Computed values

We ran r2SCAN+rVV10 on the reaction O-[C6H15Si]* + MoO2Cl2 → O-MoOCl2(O[C6H15Si])* at a full inhibitor layer of butyl(dimethylamino)dimethylsilane (bound by SiMe2(nBu)(NMe2) + H* → SiC6H15* + C2H7N; 2.7 per nm²) on a-Al2O3 with a surface OH coverage of 7.2 per nm² (1.11 nm² cell) (remark: an unconfirmed saddle; one patch of a glass that a learned potential made; the slab has a lower form) and found that its reacting Si-O distance at the transition state (shorter of two) is 1.65 Å, its reacting Si-O distance at the transition state (longer of two) is 3.16 Å and its reacting Mo-O distance at the transition state is 2.89 Å.
When the reaction O-[C3H9Si]* + HfCp(OMe)3 → O-Hf(C5H5)(OMe)2* + [C3H9Si]OMe (HfCp(OMe)3 = (cyclopentadienyl)trimethoxohafnium) at a full inhibitor layer of (dimethylamino)trimethylsilane (bound by SiMe3(NMe2) + H* → SiC3H9* + C2H7N; 2.8 per nm²) on amorphous SiO2 with 4.1 OH per nm² (1.45 nm² cell) is calculated with r2SCAN+rVV10 (remark: one patch of a glass that a learned potential made; the slab has a lower form), the reacting Si-O distance at the transition state (shorter of two) is 1.97 Å, the reacting Si-O distance at the transition state (longer of two) is 2.02 Å, the reacting Hf-O distance at the transition state (shorter of two) is 2.10 Å and the reacting Hf-O distance at the transition state (longer of two) is 2.23 Å.
We ran r2SCAN+rVV10 on the reaction O-[C3H9Si]* + MoO2Cl2 → O-MoOCl2(O[C3H9Si])* at a full inhibitor layer of (dimethylamino)trimethylsilane (bound by SiMe3(NMe2) + H* → SiC3H9* + C2H7N; 2.5 per nm²), less one molecule per cell, on amorphous Si2N2O functionalized with NH2 at 1.7/nm², OH at 3.4/nm² and NH at 3.4/nm² (1.18 nm² cell) (remark: an unconfirmed saddle; one patch of a glass that a learned potential made; the slab has a lower form) and found that its reacting Si-O distance at the transition state (shorter of two) is 1.86 Å, its reacting Si-O distance at the transition state (longer of two) is 2.22 Å and its reacting Mo-O distance at the transition state is 2.18 Å.